| Crystal | Space group | Case | Functional | Remark | Result |
|---|---|---|---|---|---|
| boron nitride | P-6m2 | Au-for-B substitution (site 1 of 2), 12.5% Au-doped | vdW-DF2 | doubtful | total spin moment per cell 0.389 μB; largest local magnetic moment (spin contribution) 0.091 μB |
| Hf2ZrSiC4 | P3m1 | Al-for-Si substitution, site fraction 1/4 | DFT-r2SCAN | doubtful: the moment doesn't fit the electron count, so bands are partly filled on this k-mesh | total spin moment per cell 0.860 μB; largest local magnetic moment (spin contribution) 0.195 μB |
| Gd7RuI12 | R-3 | Br substituting for I (site 2 of 2), 4.17% Br | DFT-r2SCAN | - | total spin moment per cell 104 μB; largest local magnetic moment (spin contribution) 7.259 μB |
| Sr7H12Br2 | P-6 | neutral H vacancy (14-fold site), 63-atom cell | DFT-PBEsol | - | total spin moment per cell 1 μB; largest local magnetic moment (spin contribution) 0.028 μB |
| pseudobrookite-type magnesium dititanate | - | Ru-for-Ti substitution, site fraction 1/12 | r2SCAN+D3(BJ) | - | total spin moment per cell 2 μB; largest local magnetic moment (spin contribution) 1.204 μB |
| IrRhCoAl3 | Pmm2 | neutral Co vacancy (site 1 of 2), 48-atom cell | DFT-r2SCAN | doubtful | total spin moment per cell 2.353 μB |
| ScAl2N3 | Cm | neutral F in an interstitial position, 36 atoms per supercell | DFT (LDA) | - | total spin moment per cell 1 μB; largest local magnetic moment (spin contribution) 0.332 μB |
| minium (lead tetroxide) | - | Cd-for-Pb substitution (6-fold site), site fraction 1/12 | mTASK | doubtful: the moment doesn't fit the electron count, so bands are partly filled on this k-mesh | total spin moment per cell 1.67 μB; largest local magnetic moment (spin contribution) 0.163 μB |
| K2Li4AsSb | Pmm2 | Sr-for-K substitution (site 2 of 2), site fraction 1/8 | DFT-PBEsol | doubtful: the moment doesn't fit the electron count, so bands are partly filled on this k-mesh | total spin moment per cell 0.704 μB; largest local magnetic moment (spin contribution) 0.070 μB |
| TaV3O10 | P-4m2 | N-for-O substitution (next to 1 V), 5% N-doped | rVV10 | - | total spin moment per cell 1 μB; largest local magnetic moment (spin contribution) 0.440 μB |
| BeY3CrS7 | P63 | Br substituting for S (site 2 of 3), 1 in 14 | DFT-PBEsol | not the ground state; doubtful: the moment doesn't fit the electron count, so bands are partly filled on this k-mesh | total spin moment per cell 6.5 μB; largest local magnetic moment (spin contribution) 2.836 μB |
| MoSTe | P-6m2 | Br-for-Te substitution, site fraction 1/8 | DFT (LDA) | doubtful | total spin moment per cell 0.027 μB; largest local magnetic moment (spin contribution) 0.005 μB |